First-principles data

formula; case; functional; remark; result
gas-phase reaction Se(NMe2)2 + H2O → Se(NMe2)(OH) + HNMe2; -; ωB97M-V; "not checked against measurements; the barrier from the reactants' complex may be much higher"; "apparent enthalpy barrier of the single step at 298 K, relative to infinitely separated reactants 154.4 kJ/mol; ΔG^‡ at 298 K, 1 bar for one step, referenced to isolated reactants 195 kJ/mol; ΔG^‡ at 500 K, 1 bar for one step, referenced to isolated reactants 223 kJ/mol; ΔG^‡ at 700 K, 1 bar for one step, referenced to isolated reactants 252 kJ/mol; entropy of activation at 298 K and 1 bar (elementary step, from separated reactants) -135 J/(mol K)"
gas-phase reaction TiEt4 + H2O → TiEt3(OH) + C2H6; -; CCSD(T)//PBE0-D3(BJ); "not checked against measurements; the barrier from the reactants' complex may be much higher"; apparent enthalpy barrier of the single step at 298 K, relative to infinitely separated reactants 4.8 kJ/mol
the gas-phase ligand exchange WF6 + SiCl4 → WClF5 + SiCl3F; -; ωB97M-V//ωB97X-D3(BJ); not checked against measurements; ΔH‡ (298 K, singlet path, vs. separated reactants) 134.3 kJ/mol
gas-phase silylation WH2Cp2 + SiH4 → WH2(SiH3)Cp + CpH; -; r2SCAN-D4//ωB97X-D3(BJ); "not checked against measurements; the saddle lies below the separated products; part of the path wasn't followed, so the barrier may be higher; strong spin-orbit coupling is left out"; enthalpy barrier at 298 K with respect to the free reactants on the triplet potential energy surface 207.6 kJ/mol
gas-phase reaction GaH2(OEt) → GaH + EtOH; -; PBE0-D3(BJ); not checked against measurements; "Δ‡H at 298 K (one step) 222.8 kJ/mol; ΔS‡ (298 K, 1 bar), one step 5 J/(mol K)"
gas-phase reaction InCl2(NHiPr) → InHCl2 + HN=CMe2; -; ωB97M-V//PBE0-D3(BJ); not checked against measurements; "Δ‡H at 298 K (one step) 131.9 kJ/mol; Gibbs free energy of activation at 298 K and 1 bar (one step) 136 kJ/mol; Gibbs free energy of activation at 500 K and 1 bar (one step) 137 kJ/mol; Gibbs free energy of activation at 700 K and 1 bar (one step) 138 kJ/mol"
the gas-phase abstraction ReF6 + H → ReF5 + HF; -; PW6B95-D3(BJ)//ωB97X-D3(BJ); "the same calculation in ωB97M-V missed its lab check on activation energies; strong spin-orbit coupling is left out"; enthalpy barrier at 298 K with respect to the free reactants on the triplet potential energy surface 11.9 kJ/mol
gas-phase reaction BCl2(NEt2) → BHCl2 + EtN=CHMe; -; PBE0-D3(BJ); not checked against measurements; "Δ‡H at 298 K (one step) 238.9 kJ/mol; ΔS‡ (298 K, 1 bar), one step -1 J/(mol K)"
protolysis reaction MoF₆(g) + (CH₃)₃CNH₂(g) → Mo((CH₃)₃CNH)F₅(g) + HF(g); -; r2SCAN-D4//ωB97X-D3(BJ); the same calculation in ωB97M-V missed its lab check on activation energies; ΔH‡ (298 K, singlet path, vs. separated reactants) 56.1 kJ/mol
gas-phase reaction MoO2Br2 + Si(OOH)(OSiH3)3 → MoO2(OOSi(OSiH3)3)Br + HBr; "second reactant: a molecular model of a hydroperoxide; surface modeled: silica"; PBE0-D3(BJ)//ωB97X-D3(BJ); "not checked against measurements; another of the model's groups binds in the highest saddle, which may lie too low"; ΔH‡ (298 K, singlet path, vs. separated reactants) 26.3 kJ/mol
gas-phase reaction GeMe3(NEt2) → GeHMe3 + EtN=CHMe; -; ωB97M(2)//PBE0-D3(BJ); not checked against measurements; Δ‡H at 298 K (one step) 315.7 kJ/mol
the gas-phase abstraction SiCl(CH3)3 + H → Si(CH3)3 + HCl; -; ωB97M-V//ωB97X-D3(BJ); this method missed its lab check on activation energies; enthalpic barrier at 298 K from infinitely separated reactants along the doublet reaction path 84.0 kJ/mol